Ta2PdSe6 [C2/m], freestanding sheet, 2-layer slab by PBE+D3(BJ) -> mean distance to the nearest neighbour 2.534 Å, height between the outermost atoms 9.996 Å, mean spacing of the layers 6.086 Å
phenacite-type Ge3N4, (0001) surface, 7.8 Å slab by PBE -> mean distance to the nearest neighbour 1.825 Å, distance between the film's outermost nuclei 6.947 Å, shortest distance between two atoms 1.757 Å
La2IrAgSb2 [R3m], (11-20) surface, 9.5 Å film by PBE -> mean distance to the nearest neighbour 2.761 Å, distance between the film's outermost nuclei 8.829 Å, shortest distance between two atoms 2.573 Å
RbCuTe [P4/nmm], (100) surface, 9.4 Å film by PBE -> mean distance to the nearest neighbour 2.858 Å, distance between the film's outermost nuclei 7.641 Å, shortest distance between two atoms 2.600 Å
W2AlN [P63/mmc], (10-10) surface, 7.4 Å slab by PBE -> mean distance to the nearest neighbour 2.249 Å, distance between the film's outermost nuclei 6.417 Å, shortest distance between two atoms 2.068 Å
BiScSb2Se2Te4, sheet by PBE -> mean distance to the nearest neighbour 2.852 Å, height between the outermost atoms 7.142 Å, lattice constant a 4.190 Å, lattice constant b 7.401 Å, mean distance from Sb to its 6 nearest neighbours 3.080 Å, mean distance from Sc to its 6 nearest neighbours 2.887 Å
Sn3S2O4, freestanding sheet by PBEsol -> mean distance to the nearest neighbour 2.197 Å, height between the outermost atoms 3.212 Å, lattice constant a 5.754 Å, lattice constant b 9.926 Å, mean distance from O to its 3 nearest neighbours 2.108 Å
V2NbTa2C5 [Immm], (010) surface, 6.6 Å slab by PBE -> mean distance to the nearest neighbour 2.105 Å, distance between the film's outermost nuclei 4.508 Å, shortest distance between two atoms 1.992 Å
Li4SrN2 [I41/amd], (110) surface, 4.0 Å film by PBEsol -> mean distance to the nearest neighbour 1.984 Å, distance between the film's outermost nuclei 3.193 Å, shortest distance between two atoms 1.807 Å
Fe2Ni3Al5 [C2/m], (010) surface, 5.9 Å slab by PBEsol (remark: doubtful) -> mean distance to the nearest neighbour 2.429 Å, distance between the film's outermost nuclei 4.220 Å, shortest distance between two atoms 2.393 Å
Ti2CN [P-3m1], (10-10) surface, 10.4 Å slab by PBE -> mean distance to the nearest neighbour 2.099 Å, distance between the film's outermost nuclei 8.957 Å, shortest distance between two atoms 2.049 Å
GeCr2SiSe6 [R3], freestanding sheet, 2-layer slab by rVV10 -> mean distance to the nearest neighbour 2.411 Å, height between the outermost atoms 9.809 Å, mean spacing of the layers 6.522 Å